- (1 0 1) Hf$_{2}$WSi$_{2}$ surface (space group P4/mbm), slab thickness = 13.0 Å: HISS work function 3.82 eV
- Ni2TeSe3 (space group R-3m), sheet, 2 layers: HSE06+D3(BJ) work function 4.84 eV